Computed values

α-cristobalite SiO2(101) with 4.9 single silanols per nm², band of the antisymmetric C-H stretch of CH3 bonded to N (the higher in wavenumber of 2 such; 4 modes per cell) at the reacting site after the step O-SiMe3* + SiH(NMe2)3 → O-SiH(NMe2)2* + SiMe3(NMe2) (earlier: SiMe3(NMe2) binds at O-H and loses NMe2 as HNMe2), 1.6 nm² cell by PBEsol (remark: such values missed their lab check in r2SCAN+rVV10; the product may have lower forms) => ω_harm (intensity-weighted mean) 3027 cm⁻¹